The band of the Si-O stretch of OH bonded to Si (one mode per cell) at the reacting site after the step La-O-H* + Hf(NMe2)4 → La-O-Hf(NMe2)3* + HNMe2 (earlier: LaCp3 binds at O-H and loses Cp as CpH, then H2O replaces the grafted group's Cp with OH, releasing CpH (twice)) on α-cristobalite SiO2(101) with 4.9 single silanols per nm² (1.6 nm² cell) was studied in DFT (PBEsol) (remark: not checked against measurements; another conformer than in r2SCAN+rVV10; other bonds also changed, which the equation doesn't show; the product may have lower forms; rough, from few k-points), where its in-plane infrared intensity Ix + Iy per cell equals 38 km/mol.

Within rev-vdW-DF2//r2SCAN+rVV10, GaMe3 adsorbed on zinc-blende ZnS(110), with one H2S for each top Zn, a third of them split into SH and H (0.82 intact molecules per nm²) (remark: not checked against measurements) is found to have a binding energy to the surface (negative if bound) of -0.66 eV.

Within r2SCAN+rVV10, a shorted capacitor of tetragonal (P4mm) BaTiO3 (001) between V(001) electrodes (17 cation planes thick, ending in BaO, bcc V strained to fit the film, started as one domain, polarity named as it started, planes counted from the interface that the polarization points away from) (remark: not checked against measurements; the electrode is strained by up to 5.9%; the film split into two opposed domains, so its polarization and field are only means) is found to have a DOS(EF) of cation plane 1 of 0.033 per eV per cation, a DOS(EF) of cation plane 2 of 0.57 per eV per cation, a DOS(EF) of cation plane 3 of 0.0070 per eV per cation, a DOS(EF) of cation plane 4 of 0.58 per eV per cation, a DOS(EF) of cation plane 5 of 0.0076 per eV per cation and a DOS(EF) of cation plane 6 of 0.63 per eV per cation.

Within RPBE//r2SCAN+rVV10, the reaction C2H4(g) → C2H4* (addition to dangling bonds; one C atom bonds to each site) at the two atoms of one dimer (bare C and bare C) on otherwise H-covered diamond(001)-2×1 (1.01 nm² cell) (remark: r2SCAN+rVV10 missed its lab check on barriers) is found to have an activation energy with respect to the adsorbed reactant of 2.11 eV, a ΔETS with reactants at infinite separation as reference of 2.21 eV, a backward reaction barrier of 4.36 eV and an energetic span δE, max(Ej − Ei) with state j after state i of 2.21 eV.

One extra Pt atom in MoN (molybdenum mononitride) (Pnma) (kick-out configuration on an N site) was studied in DFT (r2SCAN), where its Pt Bader charge equals -0.91 e, its atomic magnetic moment of platinum equals 0 Bohr magnetons, its V_rel equals 24.7 Å³, its nearest Pt–Mo separation equals 2.40 Å and its nearest Pt–N separation equals 2.72 Å.

A selenium-for-phosphorus substitution in ordered In0.25Al0.75P (P-43m) (chemically ordered alloy) was studied in hybrid DFT (HSE06) (remark: a further charge may be stable; this method missed its lab check), where its most positive thermodynamically stable charge state equals 1 e and its minimum stable charge state equals 0.00 e.

a w-ZnO(0001) parallel-plate capacitor (WSi2(110) plates, shorted, V = 0) (8 cation planes thick, tetragonal WSi2 strained into registry with the film, abrupt monodomain) was studied in r2SCAN+rVV10 (remark: not checked against measurements; the electrode is strained by up to 5.8%; carriers spilled into the film in r2SCAN+rVV10, so barriers and fields reflect a pinned band edge, not the interface), where its through-thickness electric field in the film (positive along P, negative against it) equals 6.4 MV/cm.

the reaction Al(C2H5)3* → Al(C2H5)2* + C2H5* on Al-terminated RuAl(100) precovered with 2.5 (EtCp) per nm² (slab area 1.61 × 10⁻¹⁴ cm² per cell) was studied in RPBE//rev-vdW-DF2 (remark: the barrier may be far too high, as the path may not begin at the reactant's lowest pose; the layer rearranges into a higher form than its reference, and a lower one may exist; the search may have missed a lower arrangement of the layer; any barrier to entering the layer is left out; no saddle, and the path may rise further), where its highest energy on the proposed pathway, relative to the vapor-phase reactant equals 2.04 eV.

Within DFT (r2SCAN), the complex formed by interstitial hydrogen and interstitial hydrogen in zinc-blende cadmium telluride (charge 0, D2d symmetry, local vibrational mode: the 4th highest of 5, a hindered rotation of H2, far from harmonic, degenerate) is found to have a fraction of the mode's kinetic energy on one of the two H atoms of the defect of 0.69, an E_kin(atom)/E_kin(mode) for the other of the two H atoms in the defect of 0.21 and an angle of the mode eigenvector to a ⟨110⟩ axis at one of the defect's two hydrogen atoms of 3 deg.

an extra carbon atom in an interstitial position near the Al2O3/SiC(0001) boundary (4H polytype) (3.1 Å into the amorphous Al2O3 from interface 1, the Si face, (0001), of 4H-SiC against Al2O3, bonded to 1 Al + 2 O at charge +2, bonded to 4 Al at charge -4, Fermi level at the VBM of 4H-SiC, against graphite) was studied in hybrid DFT (HSE06) (remark: one site in one model; includes a wider rearrangement of the stack; its depth differs with its charge; not checked against measurements), where its E^f (q = -2) equals 7.88 eV.

A Zn atom (with a share of the trapped electrons; neighbours O at 1.93, 2.03 and 2.35 Å; nearest metal Zn at 2.45 Å; 1.66 Å from the defect) at an O vacancy holding one H (charge -1; as H on metal; the missing O was bonded to 1 Ga and 3 Zn; nearest metals Zn at 1.7 Å, Ga at 1.9 Å, Zn at 1.9 Å, Zn at 2.0 Å and Zn at 3.5 Å) in amorphous Ga-Zn oxide (Ga:Zn = 1:2) was studied in DFT (r2SCAN) (remark: a learned potential made the glass; it may ionize in a larger cell; metals trap two of the electrons, and in HSE06 such forms are almost never as stable as charge +1), where its defect-induced increase in the s-electron population of the atom's sphere equals 0.07.

Within transition-state theory with Eckart tunneling on ωB97M-V//ωB97X-D3(BJ), the gas-phase ligand exchange AlH(CH3)2 + CH3CH(CH3)OH → AlH(CH3CH(CH3)O)(CH3) + CH4 (remark: this method missed its lab check on rates; overstated, as the saddle lies below the reactants) is found to have a log10 of the per-collision reaction probability at 100 °C in the high-pressure limit of -3.2, a log10 of the per-collision reaction probability at 200 °C in the high-pressure limit of -3.9, a log10 of the per-collision reaction probability at 300 °C in the high-pressure limit of -4.3 and a log10 of the per-collision reaction probability at 400 °C in the high-pressure limit of -4.5.

Within DFT (PBEsol), Hf0.25Zr0.75O2:Y (Pca2₁, 6.25% cation-site substitution, 1.56% of O sites vacant for charge balance) (zero stress, single Zr23Hf7Y2O63 SQS, homogeneous polarization switching via Pbcm, O ions crossing the cation planes) (remark: the same calculation in r2SCAN+rVV10 missed its lab check; real films switch at far lower fields) is found to have an intrinsic coercive field from max. dE/dP along the path, forward switching of 16.8 MV/cm and an ideal coercive field from the steepest point of the switching energy profile, backward of 15.8 MV/cm.

the reaction CH3CH(CH3)NCHCHNC(CH3)CH3* + O* → CH3CH(CH3)NCHCNC(CH3)CH3* + OH* on the Ni(111) surface was studied in r2SCAN+rVV10//rev-vdW-DF2 (remark: the same calculation in rev-vdW-DF2 missed its lab check), where its ΔE‡ from the separately adsorbed reactants equals 0.88 eV.

the cleavage of the Si–O bond in Si(OH)3-OH by aqueous H3PO4 (no additional explicit waters, 1 M etchant, associative pathway) was studied in ωB97M-V/SMD//B3LYP-D4 (remark: this method missed its lab check), where its Eel(reactant complex) − Eel(separated reactants) equals -40.4 kJ/mol, its electronic energy ΔE of transition state 1 (hydrogen transfer and Si–O bond formation) referenced to the free reactants equals 9.7 kJ/mol, its electronic energy of INT1 (adduct) relative to the isolated reactants equals -26.4 kJ/mol, its INT2 (adduct) electronic energy relative to infinitely separated reactants equals -26.4 kJ/mol, its electronic energy of the second transition state (Si–O bond breaking) with respect to the isolated reactants equals -16.7 kJ/mol and its electronic energy change from the isolated reactants to the product complex equals -47.8 kJ/mol.

the product complex of the gas-phase ligand exchange Ru(CH2CHCH2)2(cod) + Si2H6 → RuH(CH2CHCH2)(cod) + CH2CHCH2SiH2SiH3 (singlet; cod: 1,5-cyclooctadiene) was studied in ωB97X-D3(BJ), where its Ru-C bond length (bond that breaks during the reaction) equals 3.71 Å, its Mayer bond order (MBO) of the Ru–C bond cleaved during the reaction equals 0.03, its Si-H bond length (bond that breaks during the reaction) equals 1.97 Å, its Mayer bond order (MBO) of the Si–H bond cleaved during the reaction equals 0.25, its Ru-H bond distance (bond that forms during the reaction) equals 1.60 Å and its Mayer bond order of the Ru–H bond formed in the reaction equals 0.64.